First-principles data

## cubic yttrium(III) oxide, complex formed by an O vacancy and substitutional Si on the Y site (V(O)–Si(Y)), charge +2, spin 1/2, on the Y site with 6 O at a mean 2.28 Å, about C1 symmetry, nucleus: Y with 5 O at 2.20 to 2.51 Å, 4.01 Å from the atom with the most spin
HSE06 results
remark: hardly checked against measurements for such a metal; the orbital term is left out, and may be large; the isotropic part lacks core polarization
⁸⁹Y HFC principal value (smallest in magnitude): -58.1 MHz
⁸⁹Y hyperfine A-tensor eigenvalue of second-largest magnitude: -58.6 MHz
largest-magnitude principal component of A(⁸⁹Y): -74.6 MHz